First-principles data

- Ir3Mo on amorphous HfO2: r2SCAN (remark: a learned potential made the glass; this method failed a lab check: effective work function on HfO₂) EWF 4.594 eV
- crystalline HfAlN2 gate electrode on a-ZrO2: r2SCAN (remark: a learned potential made the glass; this method failed its lab check) EWF 3.666 eV
- crystalline Ta3NbC4 on amorphous ZrO2 with 4.5 O/nm² between them: r2SCAN (remark: a learned potential made the glass; this method failed its lab check) EWF 3.707 eV
- PbSi3 on amorphous HfO2: r2SCAN (remark: a learned potential made the glass; this method failed a lab check: effective work function on HfO₂) EWF 3.974 eV
- Ru3Zn on amorphous SiO2: r2SCAN (remark: a learned potential made the glass) EWF 4.115 eV, Φm,vac (separated metal slab) 4.301 eV, unrelaxed W_sep 0.522 J/m2
- crystalline Ru3Pd gate electrode on a-Al2O3, with 7 interfacial O atoms per nm²: r2SCAN (remark: a learned potential made the glass; this method failed its lab check) EWF 6.180 eV
- CdSb gate electrode on a-SiO2: r2SCAN (remark: a learned potential made the glass) EWF 4.228 eV, Φm,vac (separated metal slab) 4.281 eV, unrelaxed W_sep 0.077 J/m2
- Nb3Ga gate electrode on a-HfO2: r2SCAN (remark: a learned potential made the glass; this method failed a lab check: effective work function on HfO₂) EWF 3.792 eV
- crystalline Ti3HfN4 gate electrode on a-HfO2: r2SCAN (remark: a learned potential made the glass; this method failed its lab check) EWF 3.607 eV
- crystalline W3HfC4 gate electrode on a-ZrO2: r2SCAN (remark: a learned potential made the glass; this method failed its lab check) EWF 3.955 eV
- crystalline Mo3WN4 gate electrode on a-Al2O3, with 7 interfacial O atoms per nm²: r2SCAN (remark: a learned potential made the glass; this method failed its lab check) EWF 4.730 eV
- largely disordered Ni3Nb on amorphous HfO2 with 7 O/nm² between them: r2SCAN (remark: a learned potential made the glass; this method failed its lab check) EWF 4.538 eV